Within r²SCAN+U and HSE06, FeInTeO6 (P42nm) (remark: signs depend on the cell's orientation) is found to have a piezoelectric matrix element d15 (strain-charge form) of -1.9 pC/N, a piezoelectric matrix element d31 (strain-charge form) of -0.1 pC/N and a piezoelectric matrix element d33 (strain-charge form) of 0.2 pC/N. LaAuSn (F-43m) was studied in r2SCAN (remark: signs depend on the cell's orientation), where its piezoelectric matrix element d14 (strain-charge form) equals 13.1 pC/N. BaAl2GeS6 (P1) was studied in r2SCAN (remark: signs depend on the cell's orientation), where its piezoelectric matrix element d31 (strain-charge form) equals -1.1 pC/N, its piezoelectric matrix element d32 (strain-charge form) equals -1.3 pC/N, its piezoelectric matrix element d33 (strain-charge form) equals 7.3 pC/N, its piezoelectric matrix element d34 (strain-charge form) equals 12.2 pC/N, its piezoelectric matrix element d35 (strain-charge form) equals -6.6 pC/N and its piezoelectric matrix element d36 (strain-charge form) equals 8.1 pC/N. In2SeS2 (I41md) was studied in r²SCAN+rVV10 and r²SCAN (remark: signs depend on the cell's orientation), where its piezoelectric matrix element d15 (strain-charge form) equals -11.5 pC/N, its piezoelectric matrix element d31 (strain-charge form) equals -4.7 pC/N and its piezoelectric matrix element d33 (strain-charge form) equals 6.9 pC/N.